First-principles data

According to DFT (PBEsol), Ba2AgPd3Zn4 (C222, no. 21) (remark: doubtful: the cell and its end members may not have kept one structure) has a ΔH_mix relative to BaAg2Zn2 (I4/mmm) and BaPd2Zn2 (I4/mmm) of 9.667 meV per atom.